First-principles data

Formula	System	Method	Remark	Nuclear quadrupole coupling constant C_Q of ⁷¹Ga [MHz]
low-density amorphous InGaZnO$_4$ (4.75 g/cm³)	Ga atom (bonded to 4 O at 1.80 to 1.85 Å), no defects, quench #3	HSE06 on r2SCAN geometries	such values missed their lab check; a learned potential made the glass	15.7